Crystal & Symmetry & System & Method & Result \\
\hline
Co-Ni-Cu compound CoNi$_3$Cu$_4$ & Cmm2, orthorhombic & neutral Ni antisite on the Cu site (Ni$_{\mathrm{Cu}}$) (site 3 of 3), 32 atoms per supercell, pure elements as reference & MACE-MPA-0 (machine-learned potential) & energy of formation -0.1 eV \\
La-Au-Cu compound LaAuCu$_2$ & R3m, rhombohedral & - & DFT (PBEsol) & B$_0$ 91 GPa \\